Crystal, Space group, System, Functional, Remark, ω_max(Γ) [cm⁻¹]
Ti2MgSrN4, P4mm, -, DFT (PBEsol), without LO-TO splitting, 839
Mn2Hg2SeTe3, P3m1, -, PET-OMat-S (machine-learned potential), without LO-TO splitting, 181
Sn3Hg6In2Sr4Ge5, Fmm2, -, PET-MAD-S 1.6 (machine-learned potential), without LO-TO splitting, 199
ScZn3AlO6, R3m, -, SevenNet-0 (machine-learned potential), without LO-TO splitting, 656
Nb3TaN4, P2_1/m, -, SevenNet-l3i5 (machine-learned potential), without LO-TO splitting, 575
CdLi2GeSe2Te2, Fmm2, -, SevenNet-0 (machine-learned potential), without LO-TO splitting, 314
NaRb4I5, Immm, -, PET-OMat-S+D3(BJ) (machine-learned potential), without LO-TO splitting, 126
TlBa2PCl2, P-6m2, -0.75% uniaxial deformation along [1-100], rev-vdW-DF2, without LO-TO splitting, 246
HgF, I4/mmm, under 0.5 GPa pressure, HSE06+D3, without LO-TO splitting, 356
Au2NaPO4, I-42m, -, SevenNet-0 (machine-learned potential), without LO-TO splitting, 858
Tl5Br4I, C2/m, -, PET-OMAD-S (machine-learned potential), without LO-TO splitting, 87
IrTa7, Im-3m, -, HSE12s, without LO-TO splitting, 194
Mo15Ta, Pm-3m, -, PET-OMAD-S (machine-learned potential), without LO-TO splitting, 258
Ga4Ni3CoIr4Fe2Ti2, Fmm2, -, PET-OMat-S (machine-learned potential), without LO-TO splitting, 310
Fe5Mo, P-62m, -, EAM (force field), without LO-TO splitting, 253
GaNi2La, P6_3/mmc, -, hybrid DFT (HSE06), without LO-TO splitting, 231